{"compound": "gas-phase abstraction SiH(N(CH3)2)3 + Br → SiH(N(CH2)(CH3))(N(CH3)2)2 + HBr", "method": "collision-limit rate theory on ωB97M-V//ωB97X-D3(BJ)", "remark": "no saddle was found, and the real rate may be far lower", "log10 of an upper bound on the reaction probability per collision (100 °C, high-pressure limit)": -1.0, "log10 of an upper bound on the reaction probability per collision (200 °C, high-pressure limit)": -0.5, "log10 of an upper bound on the reaction probability per collision (300 °C, high-pressure limit)": -0.2, "log10 of an upper bound on the reaction probability per collision (400 °C, high-pressure limit)": -0.1}